Simulation summary

| crystal | space group | system | theory | remark | result |
|---|---|---|---|---|---|
| LaRuIn4 | Pmma | (001) surface, 7.4 Å film | DFT (PBEsol) | - | calculated band gap 0.0 eV |
| NbMnAu₂ | P4/mmm, No. 123 | neutral native Nb interstitial (Nbᵢ), 32-atom cell, from the pure elements | r2SCAN meta-GGA | doubtful: it includes the strain energy of another functional's geometry | formation enthalpy 6.0 eV |